* bare W(110), reaction C5H14NSi* + NH3 → SiMe3(NMe2) + NH2* at a full inhibitor layer of (dimethylamino)trimethylsilane (bound by SiMe3(NMe2) → SiC5H14N* + ½ H2; 2.0 per nm²), 1.48 nm² cell: optB88-vdW//r2SCAN+rVV10 (remark: r2SCAN+rVV10 missed its lab check on layers' densities and losses) energy of the transition state with respect to the separated reactants 0.82 eV, final-state energy with products adsorbed, relative to reactants at infinite separation -0.91 eV, E(separated products) − E(separated reactants) 0.05 eV, desorption energy of the gaseous by-product 0.95 eV
* a-GeSe2, reaction Se-Se + HF → Se-F + H-Se of one molecule with one Se-Se bond, at one 2.41 Å bond picked for a low transition state and for a low product, with the attacked Se bonded to 1 Ge and 1 Se, and the leaving Se to 1 Ge and 1 Se at an angle of 86° to the bond: rev-vdW-DF2 on r2SCAN+rVV10 geometries (remark: barely checked against measurements; a learned potential made the glass; probably about 0.2 eV too low, to judge by coupled cluster on molecules) TS energy (relative to the isolated molecule and bare glass) 0.81 eV, barrier to reaction from the molecule's energetically most favourable state beside the bond 1.32 eV
* amorphous SiO2 with 4.1 OH per nm², reaction [CH2O3S]H* + RuO4 → [CH2O3S]ORuO2(OH)* at a full inhibitor layer of methanesulfonic acid (bound by MeSO3H + OH* → CH3SO3* + H2O; 3.4 per nm²), less one molecule per cell,, 1.45 nm² cell: ωB97M-V//r2SCAN+rVV10 (remark: not checked against measurements; an unconfirmed saddle; one patch of a glass that a learned potential made; the slab has a lower form) energy of the transition state with respect to the separated reactants 0.92 eV, activation barrier relative to the adsorbed state 1.51 eV
* pristine Mo(110), reaction HfCl4 → HfCl3* + Cl* at a full inhibitor layer of butanethiol (bound by BuSH → C4H9S* + ½ H2; 5.9 per nm²), 1.54 nm² periodic slab model: optB88-vdW//r2SCAN+rVV10 (remark: not checked against measurements; the inhibitors move aside, over an unknown barrier; the top may be a constrained point on the way into the layer) energy of the transition state with respect to the separated reactants 2.97 eV, increase in TS energy caused by the inhibitor, relative to the uninhibited surface, each at its best site 5.72 eV
* amorphous Si3N4, surface groups: 4.3 NH2/nm² + 4.3 NH/nm², reaction Mo(CO)6 → MoC6O6(NH2)* (in which the surface's Si-N bond parts, with what it took from the surface in brackets) at a full inhibitor layer of acetylacetone (enol) (bound by Hacac + NH2* → C5H7O2* + NH3; 3.4 per nm²), less one molecule per cell,, 1.16 nm² periodic slab model: r2SCAN+rVV10 (remark: not checked against measurements; an unconfirmed saddle; its edge-sharing tetrahedra may be unusually reactive; one patch of a glass that a learned potential made; the slab has a lower form) energy of the transition state with respect to the separated reactants 1.00 eV, activation barrier relative to the adsorbed state 1.64 eV, increase in TS energy caused by the inhibitor, relative to the uninhibited surface, each at its best site 0.00 eV
* Si(100)-(2×1), with one H on each dimer atom, carrying the product of Si-H* + RuCpEt(CO)2 → Si-RuEt(CO)2* + CpH, reaction RuEt(CO)2* + H2 → RuH(CO)2* + C2H6 (with further changes of bonds), 1.18 nm² periodic slab model: optB88-vdW//r2SCAN+rVV10 (remark: not checked against measurements; a lower path may exist) energy of the transition state with respect to the separated reactants 0.12 eV
* pristine Cu(111), reaction CoCp2 → Co(C5H5)* + C5H5* (CoCp2 = bis(cyclopentadienyl)cobalt) at a full inhibitor layer of aniline (bound by aniline → C6H6N* + ½ H2; 5.4 per nm²), 1.48 nm² periodic slab model: rev-vdW-DF2//r2SCAN+rVV10 (remark: not checked against measurements; a surface atom is drawn up, over an unknown barrier; from a constrained structure, not a true saddle) energy of the transition state with respect to the separated reactants 3.43 eV, activation barrier relative to the adsorbed state 4.04 eV, increase in TS energy caused by the inhibitor, relative to the uninhibited surface, each at its best site 2.68 eV
* pristine (100) surface of TiN, reaction [C4H9S]* + HfCl4 → Cl* + [C4H9S]HfCl3 at a full inhibitor layer of butanethiol (bound by BuSH → C4H9S* + ½ H2; 5.6 per nm²), 1.78 nm² periodic slab model: optB88-vdW//r2SCAN+rVV10 (remark: not checked against measurements; from a constrained structure, not a true saddle; the reference layer relaxed to a lower form; the top may be a constrained point on the way into the layer) energy of the transition state with respect to the separated reactants 2.33 eV